Q: What does PBE0-D3(BJ) give for gaseous Mo(iPr)F5?
A: The distance from the central Mo to the ligand C atom is 2.154 Å, the shortest Mo-F bond length (center to ligand) is 1.837 Å, the longest Mo-F bond length, centre to ligand is 1.853 Å, the IAO charge on the central Mo is 2.14 e and the q(Mo) of the central atom from Bader analysis is 2.89 e.

Q: What does DD-PBE0 give for an interstitial H2 molecule in amorphous In-Zn oxide (In:Zn = 1:2) (Fermi level at the conduction band minimum, against H2 gas) (remark: a learned potential made the glass; not checked against measurements)?
A: The spread (1σ) in formation energy over sites adjacent to voids for H2 that stays intact at charge 0 is 0.14 eV.